MgZnO2:Sb (space group Pmc2₁) with Sb substituting 12.5% of Mg, [Sb_Mg] = 2.6×10²¹ cm⁻³, ordered alloy host, neutral dopants in a periodic supercell, lattice fixed at undoped r2SCAN values, Cs site, without spin-orbit coupling by HSE06 on r2SCAN geometries (remark: not checked against measurements; the host is distorted throughout the cell; another form is close in energy, and other methods may prefer it; the conduction band edge is ill-defined) -> spin-down (minority) shift on doping of the lowest branch of the split conduction band edge -3.086 eV, spectral wt. (lowest CB-edge sublevel, minority spin) 24 %, energy shift on doping of the second-lowest component of the split conduction band minimum in the minority-spin channel 0.744 eV, spectral weight of the second-lowest minority-spin level derived from the conduction-band edge 70 %
BAs (F-43m) with 3.12% of the B atoms replaced by C (1.1×10²¹ cm⁻³), neutral dopants on a regular lattice, r2SCAN cell of the dopant-free crystal, SOC off by HSE06 on r2SCAN geometries (remark: not checked against measurements) -> doping-induced energy shift of the bottom level of the split CB edge manifold -0.184 eV, lowest-sublevel spectral weight of the split conduction band minimum (CBM) 64 %, E(2nd-lowest split CBM level, doped) − E_CBM(undoped) -0.011 eV, unfolding weight of the second CBM sublevel in order of increasing energy 28 %, 3rd-lowest CBM sublevel shift (doped minus undoped) 0.712 eV, spectral weight of the third-lowest split conduction-band-edge level 7 %
MgZnO2:Zr (space group Pmc2₁) with Zr substituting 12.5% of Mg, [Zr_Mg] = 2.6×10²¹ cm⁻³, ordered alloy host, neutral dopants in a periodic supercell, lattice fixed at undoped r2SCAN values, Cs site, without spin-orbit coupling by LAK on r2SCAN geometries (remark: not checked against measurements; the host is distorted throughout the cell; another form is close in energy, and other methods may prefer it; the conduction band edge is ill-defined) -> doping-induced energy shift of the bottom level of the split CB edge manifold -0.628 eV, lowest-sublevel spectral weight of the split conduction band minimum (CBM) 73 %, E(2nd-lowest split CBM level, doped) − E_CBM(undoped) 1.379 eV, unfolding weight of the second CBM sublevel in order of increasing energy 20 %
ZnTe (F-43m) with Cl on 6.25% of the Te sites (1.1×10²¹ cm⁻³), periodic array of neutral dopants, at the undoped r2SCAN+rVV10 lattice, no spin-orbit coupling by LAK on r2SCAN geometries (remark: not checked against measurements) -> doping-induced energy shift of the bottom level of the split CB edge manifold -0.440 eV, lowest-sublevel spectral weight of the split conduction band minimum (CBM) 79 %, E(2nd-lowest split CBM level, doped) − E_CBM(undoped) 0.486 eV, unfolding weight of the second CBM sublevel in order of increasing energy 14 %
SiGe (F-43m) with Se on 3.12% of the Si sites (7.3×10²⁰ cm⁻³), ordered alloy, periodic array of neutral dopants, at the undoped r2SCAN lattice, site symmetry -43m, no spin-orbit coupling by TASK on r2SCAN geometries (remark: not checked against measurements; its carriers are neither clearly free nor bound; the conduction band edge is ill-defined) -> doping-induced energy shift of the bottom level of the split CB edge manifold -0.351 eV, lowest-sublevel spectral weight of the split conduction band minimum (CBM) 33 %, E(2nd-lowest split CBM level, doped) − E_CBM(undoped) -0.025 eV, unfolding weight of the second CBM sublevel in order of increasing energy 32 %, 3rd-lowest CBM sublevel shift (doped minus undoped) 0.170 eV, spectral weight of the third-lowest split conduction-band-edge level 32 %
rhombohedral InGaZnO4 (R3m) with As substituting for 11.1% of the In (1.4×10²¹ dopants per cm³), Ga/Zn layer-ordered crystal, periodic neutral dopants on Cs sites, pristine r2SCAN cell, no SOC by LAK on r2SCAN geometries (remark: not checked against measurements; another form is close in energy, and other methods may prefer it; the conduction band edge is ill-defined) -> doping-induced energy shift of the bottom level of the split CB edge manifold -1.334 eV, lowest-sublevel spectral weight of the split conduction band minimum (CBM) 27 %, E(2nd-lowest split CBM level, doped) − E_CBM(undoped) 0.411 eV, unfolding weight of the second CBM sublevel in order of increasing energy 70 %
cubic SrTiO3 (Pm-3m) doped with Hf on 3.7% of the Ti sites (6.2×10²⁰ cm⁻³), neutral dopants on a regular lattice, r2SCAN cell of the dopant-free crystal, SOC off by TASK on r2SCAN geometries (remark: not checked against measurements; forms that distort the whole host were lower) -> doping-induced energy shift of the bottom level of the split CB edge manifold 0.022 eV, lowest-sublevel spectral weight of the split conduction band minimum (CBM) 87 %, E(2nd-lowest split CBM level, doped) − E_CBM(undoped) 0.226 eV, unfolding weight of the second CBM sublevel in order of increasing energy 12 %
BP (space group F-43m) doped with 6.7×10²⁰ cm⁻³ O occupying 1.56% of the P sublattice, regular array of uncharged dopant atoms, r2SCAN-optimized cell of the undoped host, site point group 3m, spin-orbit effects omitted by LAK on r2SCAN geometries (remark: not checked against measurements) -> spin-down (minority) shift on doping of the lowest branch of the split conduction band edge -0.081 eV, spectral wt. (lowest CB-edge sublevel, minority spin) 57 %, energy shift on doping of the second-lowest component of the split conduction band minimum in the minority-spin channel 0.114 eV, spectral weight of the second-lowest minority-spin level derived from the conduction-band edge 31 %, shift on doping of the third-lowest level of the split conduction band edge (minority spin) 0.389 eV, minority-spin weight of the third-lowest level split from the CBM 10 %